Calculated properties

HfRuPtSi2 (I-4m2)
functional: DFT-PBE
average DOS within approximately ±0.2 eV of the Fermi level: 0.369 states/eV per atom

L21 VFe₂Al
functional: DFT-PBEsol
remark: doubtful: the average over energy may be far from the value at the Fermi level itself, and can even change the other way
average DOS within approximately ±0.2 eV of the Fermi level: 0.105 states/eV per atom

half-Heusler MgPtSb (F-43m)
functional: DFT (LDA)
average DOS within approximately ±0.2 eV of the Fermi level: 0.406 states/eV per atom
average Fermi velocity: 8.134 10⁵ m/s

tetragonal LuNi₂B₂C (I4/mmm, no. 139)
functional: DFT-PBE
average DOS within approximately ±0.2 eV of the Fermi level: 0.503 states/eV per atom

face-centered cubic Tc
functional: DFT-r2SCAN
average DOS within approximately ±0.2 eV of the Fermi level: 1.035 states/eV per atom
average Fermi velocity: 7.141 10⁵ m/s

Ti₂InC MAX phase, pressurized to 2.5 GPa
functional: DFT-PBE
average DOS within approximately ±0.2 eV of the Fermi level: 0.304 states/eV per atom

hexagonal CaPt₅ (P6/mmm, no. 191)
functional: DFT-PBEsol
average DOS within approximately ±0.2 eV of the Fermi level: 0.573 states/eV per atom
directionally averaged bare plasma frequency: 5.031 eV
ħω_p,ab: 4.655 eV
ħω_p,c: 5.710 eV
orientationally averaged ρλ figure of merit: 11.78 10⁻¹⁶ Ω m²
in-plane ρλ product: 14.44 10⁻¹⁶ Ω m²

HfZrTi2N4 (P4/mmm)
functional: DFT-r2SCAN
average DOS within approximately ±0.2 eV of the Fermi level: 0.404 states/eV per atom

A15 V3Pt (Pm-3n)
functional: LDA (VWN)
average DOS within approximately ±0.2 eV of the Fermi level: 1.349 states/eV per atom

cubic Ca (Im-3m, no. 229)
functional: DFT (LDA)
average DOS within approximately ±0.2 eV of the Fermi level: 1.298 states/eV per atom
average Fermi velocity: 2.689 10⁵ m/s
directionally averaged bare plasma frequency: 2.628 eV
orientationally averaged ρλ figure of merit: 25.43 10⁻¹⁶ Ω m²
structural energy difference ΔE relative to the fcc phase: 10.74 meV atom⁻¹

orthorhombic ordered Ga₀.₅Al₀.₅Sb (C222, no. 21)
functional: DFT (LDA)
average DOS within approximately ±0.2 eV of the Fermi level: 0.364 states/eV per atom
average Fermi velocity: 10.26 10⁵ m/s
directionally averaged bare plasma frequency: 7.240 eV
orientationally averaged ρλ figure of merit: 11.44 10⁻¹⁶ Ω m²

LaZn (Pm-3m)
functional: DFT-PBEsol
average DOS within approximately ±0.2 eV of the Fermi level: 1.012 states/eV per atom
average Fermi velocity: 4.261 10⁵ m/s
Hill-averaged shear modulus GH: 26.93 GPa
E_Hill: 69.15 GPa
c11: 73.71 GPa
c12: 43.17 GPa

rutile-type RuO₂, uniaxial strain ∥ [110]: -0.5%
functional: DFT-r2SCAN
average DOS within approximately ±0.2 eV of the Fermi level: 0.479 states/eV per atom
directionally averaged bare plasma frequency: 3.472 eV
orientationally averaged ρλ figure of merit: 14.04 10⁻¹⁶ Ω m²
E_strain: 0.384 meV atom⁻¹
axial stress under uniaxial loading (tensile positive): -2.353 GPa
experimental value: unstrained RuO2 (P42/mnm): plasma energy 5.22 eV (Drude term of Drude-Lorentz fit, bulk)

C54 TiSi2 (Fddd), -0.75% uniaxial strain along [010]
functional: DFT (LDA)
average DOS within approximately ±0.2 eV of the Fermi level: 0.352 states/eV per atom
E_strain: 0.792 meV atom⁻¹
axial stress under uniaxial loading (tensile positive): -2.598 GPa

NaTl-type LiGa, under biaxial strain of -3% in the (001) plane
functional: DFT-PBEsol
remark: doubtful
average DOS within approximately ±0.2 eV of the Fermi level: 0.146 states/eV per atom
directionally averaged bare plasma frequency: 3.339 eV
ħω_p,ab: 3.145 eV
in-plane ρλ product: 37.97 10⁻¹⁶ Ω m²

tetragonal NaZnSb (P4/nmm, no. 129), pressurized to 2 GPa
functional: PBE+D3(BJ)
average DOS within approximately ±0.2 eV of the Fermi level: 0.069 states/eV per atom

hexagonal WC (P-6m2), +1% biaxial strain in the (0001) plane
functional: DFT-PBE
average DOS within approximately ±0.2 eV of the Fermi level: 0.154 states/eV per atom
average Fermi velocity: 5.023 10⁵ m/s
directionally averaged bare plasma frequency: 3.161 eV
ħω_p,ab: 3.275 eV
ħω_p,c: 2.918 eV
orientationally averaged ρλ figure of merit: 25.97 10⁻¹⁶ Ω m²

half-Heusler ZrRuSb
functional: DFT (LDA)
average DOS within approximately ±0.2 eV of the Fermi level: 1.353 states/eV per atom
average Fermi velocity: 2.807 10⁵ m/s

orthorhombic TiTaCu₂ (Pmmm, no. 47)
functional: revPBE
average DOS within approximately ±0.2 eV of the Fermi level: 1.035 states/eV per atom
average Fermi velocity: 3.729 10⁵ m/s

trigonal LaAl₂Ge₂ (P-3m1, no. 164)
functional: DFT-PBE
average DOS within approximately ±0.2 eV of the Fermi level: 0.377 states/eV per atom

tetragonal TiNbTaAl₅ (P4/mmm, no. 123)
functional: revPBE+SOC
remark: doubtful
average DOS within approximately ±0.2 eV of the Fermi level: 0.357 states/eV per atom

tetragonal TaZr₂TiN₄ (P4/mmm, no. 123), fixed HfZr₂TiN₄ cell
functional: DFT-PBEsol
average DOS within approximately ±0.2 eV of the Fermi level: 0.393 states/eV per atom

trigonal Pt₂Ga₃ (P-3m1, no. 164), fixed Ni₂Ga₃ cell
functional: AM05
average DOS within approximately ±0.2 eV of the Fermi level: 0.170 states/eV per atom

cubic AlGa₂ (Fm-3m, no. 225)
functional: DFT-r2SCAN
remark: doubtful
average DOS within approximately ±0.2 eV of the Fermi level: 0.379 states/eV per atom
average Fermi velocity: 12.58 10⁵ m/s